Computed values

monoclinic HfO₂, space group P21/c, doped with holmium (18.8% of cation sites) and containing 4.69% compensating oxygen vacancies, fully relaxed, single Hf₂₆Ho₆O₆₁ SQS by r2SCAN+rVV10 → mean BEC of Ho 3.87 e, mean BEC of Hf 5.04 e, mean BEC of O -2.53 e